one added water molecule (whole or as two hydroxyls) in amorphous Ga-Zn oxide (Ga:Zn = 1:1) (Fermi level at the conduction band minimum, against water vapour) was studied in DD-PBE0 (remark: a learned potential made the glass; not checked against measurements, and a related check on crystals missed; without dispersion), where its standard deviation of the hydroxyl-pair formation energy over sites neighbouring voids, charge 0 equals 0.46 eV and its site-to-site scatter (1σ) of the formation energy next to voids, q = 0, molecular equals 0.19 eV.